{"compound": "YIn2Te2S2", "space_group": "Cm, No. 8", "method": "r2SCAN", "lowest optical phonon at the zone centre (negative if imaginary) [cm⁻¹]": 14.76}
{"compound": "NiAs-type aluminum phosphide", "space_group": "P6_3/mmc, No. 194", "system": "at p = 2 GPa", "method": "PET-OMat-S (machine-learned potential)", "lowest optical phonon at the zone centre (negative if imaginary) [cm⁻¹]": 176.8}
{"compound": "Co4Al3Ge", "space_group": "P4/mmm, No. 123", "system": "biaxially strained by -3% in the (001) plane", "method": "MACE-MPA-0 (machine-learned potential)", "lowest optical phonon at the zone centre (negative if imaginary) [cm⁻¹]": 112.9}
{"compound": "ordered Si0.25Ge0.75O2", "space_group": "C2/m, No. 12", "method": "PBEsol", "lowest optical phonon at the zone centre (negative if imaginary) [cm⁻¹]": 166.4, "mean lattice thermal conductivity at 300 K [W/(m K)]": 32.05, "mean lattice thermal conductivity at 300 K with a single isotope of each element [W/(m K)]": 33.43}
{"compound": "MgHgSe2", "space_group": "P-4m2", "system": "+2.4% biaxial strain in the (001) plane", "method": "HSE06", "lowest optical phonon at the zone centre (negative if imaginary) [cm⁻¹]": 46.64}
{"compound": "AsF4", "space_group": "P1, No. 1", "system": "at p = 6 GPa", "method": "rVV10", "lowest optical phonon at the zone centre (negative if imaginary) [cm⁻¹]": 68.56}
{"compound": "Mg6TiO8", "space_group": "Fm-3m, No. 225", "method": "r2SCAN", "lowest optical phonon at the zone centre (negative if imaginary) [cm⁻¹]": 195.8, "mean electronic relative permittivity": 3.306, "long-wavelength refractive index (mean over directions)": 1.818, "birefringence (extraordinary less ordinary index)": 0.000}
{"compound": "LaCoP", "space_group": "I4_1md, No. 109", "system": "with the lattice vectors of LaRhP", "method": "PET-OMat-S (machine-learned potential)", "lowest optical phonon at the zone centre (negative if imaginary) [cm⁻¹]": 65.29}
{"compound": "Zr5Ru3", "space_group": "P4/mmm, No. 123", "system": "uniaxial strain ε = -1.5% along [110]", "method": "CHGNet 0.3.0 (machine-learned potential)", "lowest optical phonon at the zone centre (negative if imaginary) [cm⁻¹]": 27.28}
{"compound": "MgO2", "space_group": "Cmcm", "method": "PBEsol", "lowest optical phonon at the zone centre (negative if imaginary) [cm⁻¹]": -141.7}
{"compound": "titanium dibromide", "space_group": "R3m, No. 160", "system": "with the lattice vectors of TiCl2", "method": "PET-OMat-S+D3(BJ) (machine-learned potential)", "lowest optical phonon at the zone centre (negative if imaginary) [cm⁻¹]": 139.1}
{"compound": "K2YO6Br", "space_group": "Fm-3m, No. 225", "system": "with the lattice vectors of K2YO6I", "method": "r2SCAN+D3(BJ)-ATM", "lowest optical phonon at the zone centre (negative if imaginary) [cm⁻¹]": 137.2, "birefringence (extraordinary less ordinary index)": 0.000}